DFT results

Ga5MnV (110) surface in Cmmm, No. 65 by RPBE → ΔE_H (RPBE) -0.273 eV
Nb2HfUC4 in P2/m, No. 10 by DFT-r2SCAN → computed band gap 0.00 eV
Pd2NiAgO6 (021) surface in Cmmm, No. 65 by DFT-r2SCAN → work function φ 5.86 eV
PdBaGe3 in I4mm, No. 107 by DFT-r2SCAN → K0 75 GPa
PbZrS3 in Pnma by DFT-HSE06 → computed smallest direct band-gap energy Eg,dir 2.02 eV, computed fundamental gap including spin–orbit effects 2.00 eV
CdMn15Sr8Sb16 in Cm, No. 8 by r²SCAN+rVV10 → total magnetic moment per atom 0.12 μB/atom
Mg3MnO4 in Cmmm by r²SCAN+U → total magnetic moment per atom 0.00 μB/atom
Zr6Sb2N in C2/m, No. 12 by DFT-r2SCAN → total magnetic moment per atom 0.00 μB/atom
Cu2TmSi2 (103) surface in I4/mmm, No. 139 by DFT-r2SCAN → work function φ 4.31 eV
CdAg2La (110) surface in Fm-3m, No. 225 by RPA, on RPBE's structures → RPA adsorption energy of CO -0.72 eV
PbCo15C16O48 in R-3, No. 148 by r²SCAN+U → density 4.40 g cm⁻³, energy relative to competing phases 16 meV/atom
BaRh2Sn2 in I4/mmm, (116) surface by DFT-PBEsol → work function φ 3.61 eV